Computed values

compound; space group; case; method; remark; result
gaseous Cu(C2H4)⁺; -; singlet, cation of: (ethylene)copper; ωB97X-D3(BJ); -; "Hirshfeld charge on Cu 0.73 e; sum of Hirshfeld atomic charges over the ethylene ligand 0.28 e"
cyclo[CH(SiH₂)CHCHCHCH]* → cyclo[CH(SiH)CHCHCHCH]* + H* on Si-terminated C54-TiSi₂(111); -; -; r²SCAN+rVV10//rev-vdW-DF2; not checked against measurements; reaction energy relative to isolated adsorbed species, without coadsorbate interactions -0.29 eV
amorphous HfO2 with 6.7 OH per nm²; -; reaction O-H* + TiCl4 → O-TiCl3* + HCl, 1.19 nm² cell, gas at 10 Pa; transition-state theory on optB88-vdW//r²SCAN+rVV10; "r2SCAN+rVV10 missed its lab check on sticking probabilities; includes a surface proton's move; one patch of a glass that a learned potential made; the adsorbed molecule has a nearly broken bond"; "Arrhenius activation energy of the reaction from the adsorbed state at 250 °C 0.65 eV; log10 of the rate constant from the adsorbed state in s⁻¹ at 250 °C 6.6"
substitutional Ge impurity at a lattice site 1.8 Å beneath the (100) surface of Cu; -; -; BEEF-vdW on rescaled rev-vdW-DF2 geometries; the same calculation in rev-vdW-DF2 missed its lab check on pure metals; "ΔE_sub (Ge from Ge(s), Cu to Cu(s)) 0.18 eV; segregation energy ΔE_seg referenced to a like site 5.4 Å beneath the surface (negative values favour this site) 0.17 eV"
HfZrO4; Pc; Y on Zr's site next to interstitial H, polar orthorhombic phase, Hf and Zr in alternate (001) planes, charge 0, C1 symmetry, atom: the defect's H, with 1 O, 1 Y and 1 Hf as neighbours; r2SCAN; -; "H···A distance (A = nearest acceptor faced by O–H, here O) 2.06 Å; oxygen–oxygen distance from the donor to the closest acceptor that its O–H bond points towards 2.85 Å; angle at H between the donor O and the nearest acceptor (O) that the O-H group faces 136 deg"
zinc-blende AlP; F-43m; interstitial O, charge -2, no free-carrier scattering, 1e20 defects/cm³; r²SCAN + T-matrix and Boltzmann transport; "this method missed its lab check on dopants that give free carriers; the defect's scattering is probably a little low"; "avg. phonon-defect relaxation rate 1/τ_def (f = 1 THz) 0.22 ns⁻¹; avg. phonon-defect relaxation rate 1/τ_def (f = 1.5 THz) 1.2 ns⁻¹; avg. phonon-defect relaxation rate 1/τ_def (f = 2 THz) 4.3 ns⁻¹; avg. phonon-defect relaxation rate 1/τ_def (f = 3 THz) 36 ns⁻¹; avg. phonon-defect relaxation rate 1/τ_def (f = 4 THz) 130 ns⁻¹; avg. phonon-defect relaxation rate 1/τ_def (f = 6 THz) 120 ns⁻¹"
perovskite-structured LaScO₃; -; (110) layer biaxially strained by 0%, P1̄ space group, pseudocubic a axis no longer than b; r²SCAN+rVV10; not checked against measurements; "cell length a 4.036 Å; cell length b 4.044 Å; lattice parameter c 4.041 Å; volume per formula unit 65.97 Å^3; mean interoctahedral B–X–B bond angle 148.8 deg; largest departure of a unit-cell angle from 90° 0.5 deg"
cubic NiAl (nickel monoaluminide); Pm3̄m; (3 3 1̄) surface plane, vicinal of (110), no reconstruction, lowest-energy step termination at mid-range μ in PBEsol, lowest CN = 7 (Al), Al step excess of +0.5 atoms per period over bulk and terrace contributions; LDA on rescaled PBEsol geometries; not checked against measurements; surface energy γ (chemical potentials midway between the pure elements' limits) 2.05 J m⁻²